Computed values

formula & space group & theory & result \\
\hline
Tm3Ni6Al2 & Im-3m & r2SCAN & modulus of elasticity in shear 62.6 GPa; E-modulus 159 GPa; Poisson's coefficient ν 0.27; ρ 8.98 g/cm3; K 116 GPa; universal anisotropy index A^U 0.40 \\
HgCdS2 & Pnma & r2SCAN+rVV10 shifted to the HSE06 gap & n (E ∥ a, λ = 589 nm) 2.74; RI at 589 nm (along b) 2.94; refractive index along the c axis at 589 nm 3.16 \\
KTlSO4 & P2_1/m & r2SCAN & me* (DOS) 2.0 mₑ; effective density of states for electrons at T = 300 K 7e+19 cm^-3; energy of the next conduction band above the lowest one 0.23 eV; mh 6.4 mₑ; hole density-of-states effective mass 8.1 mₑ; effective density of states in the valence band at 300 K 5.8e+20 cm^-3 \\
Y2Rh2Pd & P4/mbm & r2SCAN & distance between nearest rhodium atoms 2.64 Å; nearest-neighbour Y–Rh distance 2.73 Å; nearest-neighbour Rh–Pd distance 2.80 Å \\
SrBiInCl6 & P-31c & r2SCAN+rVV10 & size of the Bi NMR quadrupolar coupling CQ 31.0 MHz; Bi NQR frequency ν_NQR (highest line) 5.17 MHz; In-site Vzz 1.01 ×10²¹ V/m²; indium electric field gradient (EFG) asymmetry parameter 0.00; size of the In NMR quadrupolar coupling CQ 18.8 MHz; In NQR frequency ν_NQR (highest line) 3.13 MHz \\
Mg3FeAl8Si10O36 & C2 & HSE06 & largest unsigned sphere-projected magnetic moment among iron sites 3.52 μB \\
La3RuC3 & Cmcm & r2SCAN & EF-referenced center of mass of the occupied C 2p partial DOS -2.68 eV \\
LiTl3Cl6 & P21/c & r2SCAN+rVV10 & me* (DOS) 0.99 mₑ; effective density of states for electrons at T = 300 K 2.5e+19 cm^-3; energy of the next conduction band above the lowest one 0.60 eV; mh 1.8 mₑ; hole density-of-states effective mass 4.0 mₑ; effective density of states in the valence band at 300 K 2e+20 cm^-3 \\
Na2CuGaF7 & C2/c & r2SCAN & nearest-neighbour Ga–F distance 1.87 Å; nearest-neighbour Cu–F distance 1.91 Å; nearest-neighbour Na–F distance 2.14 Å \\
TaFeB3 & Cmcm & r2SCAN & density of states at the Fermi energy 0.29 per eV per atom \\
Ba4CaSn3O12 & Im-3m & r2SCAN & modulus of elasticity in shear 62.8 GPa; E-modulus 161 GPa; Poisson's coefficient ν 0.28; ρ 6.29 g/cm3; K 123 GPa; universal anisotropy index A^U 0.31 \\
Ti2PdAu & P4/mmm & r2SCAN & nearest-neighbour Ti–Au distance 2.83 Å; nearest-neighbour Ti–Pd distance 2.83 Å \\
Cu3ZnCr8Se16 & R3m & r2SCAN & Fermi-level DOS projected onto Cu 3d orbitals (per eV per Cu atom) 0.42; Fermi-level DOS projected onto Zn 3d orbitals (per eV per Zn atom) 0.014; Fermi-level DOS projected onto Cr 3d orbitals (per eV per Cr atom) 0.24; Fermi-level DOS projected onto Se 4p orbitals (per eV per Se atom) 0.42 \\
Mn5Fe5Si2C2 & Cmcm & r2SCAN & Si-site Vzz 2.50 ×10²¹ V/m²; silicon electric field gradient (EFG) asymmetry parameter 0.61; C-site Vzz 0.53 ×10²¹ V/m²; carbon electric field gradient (EFG) asymmetry parameter 0.82 \\
SrAgScTe3 & Pnma & r2SCAN+rVV10 & me* (DOS) 1.2 mₑ; effective density of states for electrons at T = 300 K 3.4e+19 cm^-3; energy of the next conduction band above the lowest one 0.00 eV; mh 0.41 mₑ; hole density-of-states effective mass 0.53 mₑ; effective density of states in the valence band at 300 K 9.6e+18 cm^-3 \\
TiTaCrRu & P4mm & r2SCAN & absorption cross section per unit volume of a small sphere in water from 400 to 700 nm 7.6 μm²/μm³; absorption cross section per unit volume of a small sphere in water from 700 to 1350 nm 4.9 μm²/μm³ \\